When VRb₄S₄ in No. 215 is calculated with DFT-PBE, the formation energy is -1.04 eV per atom.

When Pt2Pd2GeSi3 in Pm is calculated with WC, the formation energy is -0.57 eV per atom.

When PdPtSi₂ in No. 11 is calculated with DFT-PBE (remark: doubtful: it includes the strain energy of another functional's geometry), the formation energy is -0.57 eV per atom.

We ran r2SCAN+D3(BJ) on BiSbSe3 in R3m and found that its formation energy is -0.35 eV per atom.

We ran RPBE on Ca₃CTe in No. 221 and found that its formation energy is -0.55 eV per atom.

We ran revTPSS on In₂AsN in No. 8 (remark: doubtful: it includes the strain energy of another functional's geometry) and found that its formation energy is 0.06 eV per atom.

When ZrSnBa₂O₆ in No. 123 is calculated with DFT-r2SCAN, the formation energy is -3.04 eV per atom.

When InAu₄Sb in No. 146 is calculated with PET-OMAD-S (machine-learned potential), the formation energy is -0.04 eV per atom.

Experiment gives GaCuTe2 (I-42d) a formation enthalpy of -168.2 kJ/mol. We ran PET-MAD-S 1.6 (machine-learned potential) on GaCuTe₂ in No. 166 and found that its formation energy is -0.11 eV per atom.

When VSrP₂ in No. 64 is calculated with vdW-DF-cx, the formation energy is -0.75 eV per atom.

We ran PET-OMat-S (machine-learned potential) on ZrGeH₃ in No. 63 and found that its formation energy is -0.25 eV per atom.

We ran SevenNet-l3i5 (machine-learned potential) on Hf₃GeO₈ in No. 25 and found that its formation energy is -2.94 eV per atom.

When Ba2TiSnO6 in P4/mmm is calculated with DFT-PBE (remark: doubtful: it includes the strain energy of another functional's geometry), the formation energy is -2.61 eV per atom.

We ran LDA+SOC on SnNbTe₄ in No. 156 (remark: doubtful: it includes the strain energy of another functional's geometry) and found that its formation energy is -0.13 eV per atom.

We ran PET-MAD-S 1.6 (machine-learned potential) on Ca5Cl2Br8 in P4/n and found that its formation energy is -2.46 eV per atom.

We ran DFT-r2SCAN on Ni₂Pd₃CoSi₃ in No. 119 and found that its formation energy is -0.09 eV per atom.

When TaTi in No. 65 is calculated with rev-vdW-DF2, the formation energy is 0.06 eV per atom.

When CdRuPBi in No. 160 is calculated with DFT-r2SCAN (remark: doubtful: it includes the strain energy of another functional's geometry), the formation energy is 0.06 eV per atom.

As measured, SiC (phase not stated) has a formation enthalpy of -65.3 kJ/mol (298 K, marked uncertain). When SiC in No. 156 is calculated with PET-MAD-S 1.6 (machine-learned potential), the formation energy is 0.50 eV per atom.

When SnHgSeTe in No. 123 is calculated with PET-MAD-S 1.6 (machine-learned potential), the formation energy is -0.23 eV per atom.

When AlInPAs in No. 9 is calculated with DFT-PBE (remark: doubtful: it includes the strain energy of another functional's geometry), the formation energy is -0.40 eV per atom.

We ran TPSS on LaAlGe in I41md (remark: doubtful: it includes the strain energy of another functional's geometry) and found that its formation energy is -0.74 eV per atom.

When NaB in No. 194 is calculated with optB88-vdW, the formation energy is 0.03 eV per atom.

When a sheet of NbReS4 is calculated with DFT-PBE, the formation energy is -0.89 eV per atom.